Simulation summary

Formula & Space group & Case & Method & Result & expt. \\
\hline
Bi$_{2}$La$_{4}$O$_{3}$ & P4$_{2}$/nnm & (112) surface plane & r²SCAN+rVV10 & work function Φ 3.29 eV & - \\
CsSn3Sb3 & Pnma & temperature: 300 & Boltzmann equation in r²SCAN & r2SCAN BTE lattice thermal conductivity at 300 K, averaged over x, y and z 0.87 W m⁻¹ K⁻¹; minimum principal component of κ$_{ph}$(300 K) from the BTE at the r²SCAN level 0.20 W m⁻¹ K⁻¹; κ$_{L}$,max/κ$_{L}$,min at 300 K (r2SCAN, BTE) 9.84; average phonon linewidth-to-frequency ratio at 300 K from the Boltzmann transport equation with r2SCAN 1.38 %; fraction of the phonon thermal conductivity carried by interband tunneling at 300 K (r2SCAN BTE) 6.80 % & - \\
ordered K$_{0.25}$Na$_{0.75}$Si$_{2}$ & P6/mmm & - & r²SCAN, for the best-conducting or the mean polarisation & energy ħω_pl of the lowest plasma resonance (highest-conductivity or mean polarisation) 2.07 eV & - \\
hcp Ag & - & (10-11) surface plane & r²SCAN & γ$_{surf}$ 0.97 J m-2 & Ag (Fm-3m): mean surface energy 1.14 J/m² (crystal-vapour) \\
Al$_{5}$La$_{3}$O$_{12}$ & Ia-3d & - & HSE06 & calculated minimum direct band gap 5.24 eV; calculated band gap in the presence of spin-orbit coupling 5.23 eV; crystallographic density D$_{x}$ 5.21 g/cm³; decomposition energy ΔE$_{d}$ (compound minus competing phases) 55 meV/atom & - \\
NiHoO$_{3}$ & P2$_{1}$/c & - & r²SCAN+U & modulus of rigidity 90.6 GPa; Young's modulus E 236 GPa & - \\
gamma-BeLi$_{2}$SiO$_{4}$ & - & - & r²SCAN & crystallographic density D$_{x}$ 2.65 g/cm³; decomposition energy ΔE$_{d}$ (compound minus competing phases) 7 meV/atom; crystal binding energy relative to isolated atoms 5.70 eV per atom & BeLi2SiO4 (liberite, Pc): density 2.69 g/cm³ (measured specific gravity) \\
NiLaGe$_{2}$Si & I4mm & - & r²SCAN & total magnetic moment per atom 0.00 μB per atom & - \\
Nb$_{2}$TaO$_{6}$ & P4$_{2}$/mnm & - & r²SCAN, intrinsic part, bands filled at 300 K & r2SCAN spin Hall conductivity with spin polarization parallel to the spin current 22 ħ/e S/cm; r2SCAN SHC -22 ħ/e S/cm & - \\
ordered Hf$_{0.5}$Zr$_{0.5}$N & R-3m & compare: structure & PBEsol against the same structure relaxed again & PBEsol energy relative to the lower-energy structure in its trial report 28 meV/atom & - \\
V$_{2}$Hg$_{3}$O$_{6}$ & P-1 & carriers: electrons & HSE06 & minimum eigenvalue of the electron effective mass tensor at the HSE06 level 0.34 m_0; effective mass m* of electrons along the axis of largest mass from the HSE06 hybrid functional 1.71 m_0; assured HSE06 electron DOS effective mass 0.88 m_0; N$_{v}$*K* (electrons, HSE06) 1.7; assured Fermi surface complexity factor for electrons from HSE06 1.7; min[E$_{CB2}$(k) − E$_{CB1}$(k)] for k near the CBM (HSE06) 0.07 eV & - \\
Al$_{7}$Sb$_{9}$ & F-43m & - & r²SCAN+rVV10 & bulk modulus 47 GPa & - \\